DFT-HSE06 gives MgIn2N2 (magnesium indium nitride) (R-3m) an assured DOS mass md* for holes from HSE06 of 3.82 m0.